Computed values

NiAgCu5 in R3m by DFT (PBEsol) → theoretical band gap 0.0 eV
Ta-Nb compound Ta₂Nb₅ in I4/mmm, -1% biaxial strain in the (001) plane by DFT (r2SCAN) → theoretical band gap 0.0 eV
SbAlAs₂ in P3m1 by DFT (LDA) → theoretical band gap 0.0 eV
rhombohedral Lu6MoO12 in R-3, -1% uniaxial strain along [0001] by DFT (PBEsol) → theoretical band gap 1.9 eV
ordered Zr₀.₃₇₅Ti₀.₆₂₅Si in Pm by DFT (r2SCAN) → theoretical band gap 0.0 eV
C₃₄H₁₆ in P2₁/c by HSE06+D3 → theoretical band gap 2.0 eV
Hf₂VSe₃Te₃ in P3m1 by hybrid DFT (HSE06) → theoretical band gap 0.0 eV
rhombohedral Al4C3 in R-3m, +3.6% shear strain between [1-100] and [11-20] by hybrid DFT (HSE06) → theoretical band gap 1.9 eV; vs observed: unstrained Al4C3 (R-3m): band gap = 3.0 eV (approximate value)
zirconium niobium tantalum silicide (Zr₃NbTa₆Si₈) in P1 by hybrid DFT (HSE06) → theoretical band gap 0.0 eV
Nb-Pd compound NbPd₂ in Immm, at 6 GPa by HSE12s → theoretical band gap 0.0 eV
La₂PdMgSb₂O₂ in P-4m2 by hybrid DFT (HSE06) → theoretical band gap 0.0 eV
gadolinium chromium germanide (GdCr₂Ge₂) in I4/mmm by rMS-RPBEl → theoretical band gap 0.0 eV
cobalt silver palladium antimonide (Co₃AgPd₂Sb₆) in R-3 by DFT (r2SCAN) → theoretical band gap 0.0 eV
Ti2VSSe5 in P3m1 by PBEsol+DMFT → theoretical band gap 0.0 eV
Cu-Sn-Bi compound CuSnBi in R-3m by HISS (remark: doubtful: it relaxed to a cell whose proportions differ from the given one's by over 8%) → theoretical band gap 0.0 eV
PtN2 in Pa-3, -1% biaxial strain in the (111) plane by N12 → theoretical band gap 1.5 eV
silver gold gallium oxide (AgAu₃Ga₄O₈) in R-3m by GW (G₀W₀@r²SCAN) → theoretical band gap 1.3 eV
Ti-Ta-Ru compound Ti₅TaRu₆ in Cmmm, -3% biaxial strain in the (100) plane by SCAN → theoretical band gap 0.0 eV
Zr2NbSn2Se10 in P3m1 by v2-sregTM → theoretical band gap 0.0 eV
KNaAl2Ge2 in P4mm, at 2 GPa by DFT (r2SCAN) → theoretical band gap 0.0 eV
C₄H₁₂Cl₂PtS₂ in P2₁/c by DFT (LDA) → theoretical band gap 2.4 eV
rubidium ytterbium sulfide (RbYbS₂) in P6₃/mmc by r²SCANh (remark: 4f levels left out) → theoretical band gap 3.3 eV
ordered Cs₂Zn₀.₅Cd₀.₅SbH in Pm, -1% uniaxial strain along [001] by hybrid DFT (HSE06) → theoretical band gap 1.9 eV
yttrium hafnium nitride (Y₂Hf₃N₄) in P-3m1 by HSEsol → theoretical band gap 0.0 eV
indium gallium scandium phosphide (In₄GaScP₆) in Pmm2 by vdW-DF → theoretical band gap 1.2 eV
Fe2NiSn3 in Cmmm by DFT (r2SCAN) → theoretical band gap 0.0 eV
V-Ir-Rh-Co compound VIrRhCo in Pmmm, at 8 GPa by r²SCAN+rVV10 → theoretical band gap 0.0 eV
NaGeSb in P63mc by hybrid DFT (HSE06) → theoretical band gap 0.4 eV
strontium hafnium platinum oxide (Sr₂HfPtO₆) in Fm-3m, at 2.5 GPa by DFT (PBEsol) → theoretical band gap 2.0 eV
SeBr3 in Cm, at 3 GPa by MGGAC → theoretical band gap 1.9 eV
InAl₂B₂As₅ in P1, Cm order with 37% unlike pairs by DFT (PBEsol) (remark: doubtful: the gap is so narrow that the bands may be crossed or inverted) → theoretical band gap 0.1 eV
Mo-Ag compound Mo₃Ag in Pm-3n by M06-SX → theoretical band gap 0.0 eV